First-principles data

CaIn₂Sb (P4/mmm, No. 123), lattice fixed to that of CaIn₂Bi
functional: WC
calculated E_gap: 0.00 eV

NiGeO₃ (R32, No. 155)
functional: DFT (LDA)
calculated E_gap: 0.74 eV

Zr₂TiPt₄Si₄ (Immm, No. 71), under uniaxial strain of -2.4% in the [010] direction
functional: DFT-PBEsol
calculated E_gap: 0.00 eV

CoAu₅ (C2/m, No. 12)
functional: DFT (LDA)
calculated E_gap: 0.00 eV

MgPbBi₂ (P4/mmm, No. 123)
functional: hybrid DFT (HSE06)
calculated E_gap: 0.00 eV

V₅Al₂C₃ (R3̄m, No. 166)
functional: DFT (LDA)
calculated E_gap: 0.00 eV

Ta₂Si (ditantalum silicide) (I4/mcm, No. 140), under uniaxial strain of +1.6% in the [110] direction
functional: DFT (r2SCAN)
calculated E_gap: 0.00 eV
lab value: unstrained Ta2Si (I4/mcm): band gap = 0 eV (metallic, no gap)

Al₃NbW₂Ag₂ (Pmm2, No. 25), pressure: 3 GPa
functional: DFT (r2SCAN)
calculated E_gap: 0.00 eV